Computed values

Within r2SCAN+D3(BJ)-ATM, Ca3Ag3AsP2 [P-62c] is found to have an energy measured from that of the P-62m ordering with an unlike-pair fraction of 67% of 4.622 meV/atom.